Calculated properties

aqueous cleavage of the Si-O bond of Si(OSiH3)2(SiH3)-OSiH3 (a cluster model of silicon's native oxide) by HF2⁻, 3 further explicit waters, etchant at 1 mol/L, associative path / LC-ωPBE-D3(BJ)/SMD//B3LYP-D4 (remark: this method missed its lab check) / Gibbs energy of the reactant complex relative to the separated reactants (25 °C): 39.8 kJ/mol / Gibbs energy of the first transition state relative to the separated reactants (Si-F forms, 25 °C): 53.9 kJ/mol / Gibbs energy of the intermediate relative to the separated reactants (adduct, 25 °C): 44.6 kJ/mol / Gibbs energy of the second transition state relative to the separated reactants (Si-O breaks and H transfer, 25 °C): 59.1 kJ/mol / Gibbs energy of the product complex relative to the separated reactants (25 °C): 21.1 kJ/mol
aqueous conversion of [Cu(C3H2O4)(OH)]²⁻ (T-shaped, singlet, ligand bound by 2 carboxyl O) to [Cu(C3H2O4)(OH)]²⁻ (linear, singlet, ligand bound by 1 carboxyl O), ligand, in any protonation state: malonate / LC-ωPBE-D3(BJ)/SMD//B3LYP-D4 with no outer waters (remark: not checked against measurements) / standard Gibbs energy change at 25 °C: -10.0 kJ/mol
isolated neutral Be–I diatomic system, lowest electronic state found, relative to the separate atoms / scalar-relativistic r2SCAN (remark: not checked against measurements) / interaction energy (1 Å apart): 50.72 eV / interaction energy (1.1 Å apart): 34.37 eV / interaction energy (1.2 Å apart): 22.81 eV / interaction energy (1.3 Å apart): 14.50 eV / interaction energy (1.4 Å apart): 8.569 eV / interaction energy (1.5 Å apart): 4.409 eV
amorphous GeS2, reaction S-S + HF → S-F + H-S of one molecule with one S-S bond, at one 2.02 Å bond picked for a low product and as typical, with the attacked S bonded to 1 S and 1 Ge, and the leaving S to 1 S and 1 Ge at an angle of 105° to the bond, at the transition state / r2SCAN+rVV10 (remark: a learned potential made the glass) / Bader charge of the attacked S: 0.24 e / Bader charge of the leaving S: -0.05 e / Bader charge of the molecule's F: -0.62 e / Bader charge of the transferred H: 0.05 e
palladium silicide PdSi (space group Pnma), off-center substitutional N at the Si site / r2SCAN + defect scattering theory (remark: not checked against measurements) / residual resistivity in the dilute limit (averaged over directions): 34.7 μΩ cm per at.% / residual resistivity in the dilute limit (along a): 21.3 μΩ cm per at.% / residual resistivity in the dilute limit (along b): 37.4 μΩ cm per at.% / residual resistivity in the dilute limit (along c): 45.4 μΩ cm per at.%
InGaZnO4 in a low-density amorphous state at 4.75 g/cm³, Ga atom (bonded to 4 O; 2.94 Å from the defect) at an O vacancy (charge 0; the missing O was bonded to 1 In, 2 Ga and 1 Zn; nearest metals Ga at 1.6 Å, In at 2.1 Å, Ga at 2.2 Å, Zn at 2.5 Å and Ga at 2.9 Å) / r²SCAN (remark: such values missed their lab check; a learned potential made the glass) / quadrupole coupling C_Q of ⁷¹Ga: -15.2 MHz / field-gradient asymmetry η: 0.53
AlN in the NaCl (B1) structure containing 33.3% calcium and 16.7% vanadium on the metal sites, stress-free, one quasi-random Al24Ca16V8N48 cell / r2SCAN+rVV10 (remark: not checked against measurements) / lattice constant a: 4.438 Å
rutile-structured TiO2 with Ti-site co-substitution of 1 Ga and 1 Ta per 8-f.u. supercell, lowest arrangement found, stress-free, space group Cm, the ideal rutile cell's axes a ≤ b / GGA-PBEsol (remark: the same calculation in PBEsol on the r2SCAN+rVV10 structure missed its lab check) / optical permittivity along a: 6.52 / optical permittivity along b: 6.52 / optical permittivity along c: 7.63